First-principles data

compound & space group & functional & spacing between the uppermost valence band and the next one of like spin [eV] \\
\hline
Rb4HgF7 & C2/m & r²SCAN & 0.00 \\
WVLi2O6 & P1 & r²SCAN+U & 1.65 \\
Al4CoZnO8 & F-43m & r²SCAN+U & 0.02 \\
W2NiLi2O8 & P-1 & r²SCAN+U & 0.10 \\
UCs5Se5 & C2/m & r²SCAN+rVV10 & 0.00 \\
CrBeRbS3 & Cmcm & r²SCAN & 0.01 \\
MgRu2O6 & P-31m & r²SCAN & 0.00 \\
RbNdMnTe3 & Cmcm & r²SCAN+rVV10 & 0.00 \\